{"formula": "ScSb2Se2S2Br", "sg": "C2/m", "case": "-1% uniaxial deformation along [010]", "xc": "HSE06+D3(BJ)", "calculated bandgap [eV]": 1.81}
{"formula": "Sr2LaAgF8", "sg": "I4/mmm", "xc": "HSE", "calculated bandgap [eV]": 5.51}